Calculated properties

Q: What does r2SCAN give for a substitutional Ca impurity at the Al site adjacent to a substitutional N impurity at the O site in sapphire (aluminium oxide) (in its lowest form at each charge) (remark: the pair may not be bound; not checked against measurements)?
A: The charge-state transition level (-/2-) referenced to the VBM is 3.42 eV, the d(ET − EV)/dp, -1/-2 level is 12 meV/GPa and the pressure coefficient of EC − ε(-1/-2) is 37 meV/GPa.